Computed values

Rb2ZnSiH6 (R-3m) | r2SCAN | ε∞ (r2SCAN) 2.69
lead zirconium oxide (Pb3ZrO8) (P2/c, monoclinic) | HSE06 | calculated VBM–CBM gap 1.70 eV
Ga8As7P (F-43m), (110) surface | r2SCAN | surface energy γ 0.74 J/m2
copper indium telluride (CuInTe2) (P41212, tetragonal), (201)-oriented surface | r2SCAN+rVV10 (remark: may be polar) | surface energy γ 0.43 J/m2
cubic perovskite sodium tantalum oxide | r2SCAN | ρ 6.82 g/cm³ | atomisation energy per atom 6.39 eV per atom [experiment: NaTaO3 (perovskite type, Pnma): density = 7.119 g/cm³ (X-ray cell volume)]
lithium tantalum oxide (Li8TaO6) (P-1, triclinic), (001)-oriented surface | r2SCAN (remark: perhaps lowered by a distortion) | surface energy γ 0.40 J/m2
intermetallic Cu9Al (Amm2, orthorhombic) | r2SCAN | net spin moment 0.00 Bohr magnetons per atom
Mo14Al11B14 (Cmmm) | r2SCAN | V/N 11.4 A^3/atom
orthorhombic ferric molybdate | r2SCAN+U | largest site-resolved magnetic moment 4.03 μB | magnetization 0.00 T | energy of the lowest non-ferromagnetic order relative to the ferromagnetic state -6.9 meV per magnetic atom [experiment: Fe2Mo3O12 (P21/c): ordered moment = 4.34 μB (for Fe, neutron diffraction)]
(001)-oriented TaHf3Si6As2 surface (P-1, triclinic) | the study of adsorption in HSE06+D4 (starting from r2SCAN's structures) | energy change on hydrogen adsorption using the HSE06 hybrid functional with Grimme's D4 dispersion -0.16 eV | energy of adsorption of OH from the D4-corrected HSE06 hybrid functional 0.43 eV | ΔΔE_ads(H − OH) with the D4-corrected HSE06 hybrid functional -0.59 eV
CsKGe2 (P23) | r2SCAN | ρ 3.57 g/cm³ | decomposition energy ΔEd (compound minus competing phases) 15 meV per atom | atomisation energy per atom 2.61 eV per atom
scandium gallium oxide (ScGaO3) (C2/m, monoclinic) | HSE06 | net spin moment 0.00 Bohr magnetons per atom
Ru2NbGe (I4/mmm), (112) surface, slab: large | RPBE | RPBE-calculated carbon adsorption energy ΔE_C* 2.06 eV | RPBE-calculated oxygen adsorption energy ΔE_O* -0.77 eV | carbon adsorption energy minus oxygen adsorption energy calculated with the RPBE functional 2.83 eV
CrB6O12 (R-3), (0001) surface | HSE06, as a correction to r2SCAN+rVV10 | ionisation energy calculated with HSE06 8.93 eV | HSE06 electron affinity of the most stable surface 6.47 eV
Ca3Li4Ge2N6 (C2/m, monoclinic) | r2SCAN | V/N 11.7 A^3/atom
lithium vanadium molybdenum sulfide (Li2V2Mo3S10) (Cmcm, orthorhombic) | r2SCAN | shear elastic modulus 38 GPa | Young's modulus E 94 GPa